{"formula": "Sc3VC4", "sg": "Immm", "xc": "r²SCAN", "average volume per atom [Å3/atom]": 11.6}
{"formula": "CsSrBr3", "sg": "Pnma", "xc": "r²SCAN", "average volume per atom [Å3/atom]": 41.1}